DFT results

The recoil ejection of SiH from the surface of initially bare Si(111), with adatoms and rest atoms (2×2), then modified (added H: 2.6 per nm²) (kick along the outward normal to the group SiH as a whole, which has 3 Si-Si bonds to the surface and whose Si lies 2.86 Å below the highest atom, 1.54 nm² cell at 0 K, one trajectory after a recoil of 8.937 eV) was studied in r2SCAN molecular dynamics, where its magnetic moment within the SiH's atomic spheres (at 7.12 fs) equals 0.00 μB, its magnetic moment within the SiH's atomic spheres (at 14.88 fs) equals 0.01 μB, its magnetic moment within the SiH's atomic spheres (at 24.45 fs) equals 0.10 μB, its magnetic moment within the SiH's atomic spheres (at 36.15 fs) equals 0.12 μB, its magnetic moment within the SiH's atomic spheres (at 52.06 fs) equals 0.09 μB and its magnetic moment within the SiH's atomic spheres (at 75.76 fs) equals 0.23 μB.